Simulation summary

Calculations on Mn3 O24 P6 W1 (R3) with r²SCAN+U shifted to the HSE06 gap yield an onset of direct absorption at 1 per μm of 3.23 eV, a calculated onset above band gap of 0.02 eV, an onset of direct absorption at 10 per μm of 3.32 eV, a direct absorption at 589 nm of 0.00 per μm and an efficiency of an ideal solar cell 0.5 μm thick by direct absorption of 2.6 %.
With r²SCAN shifted to the HSE06 gap, we obtain for Al1 F6 K1 Mg1 (Imma) an onset of direct absorption at 1 per μm of 9.13 eV, a calculated onset above band gap of 0.41 eV, an onset of direct absorption at 10 per μm of 10.04 eV, a direct absorption at 589 nm of 0.00 per μm and an efficiency of an ideal solar cell 0.5 μm thick by direct absorption of 0.0 %.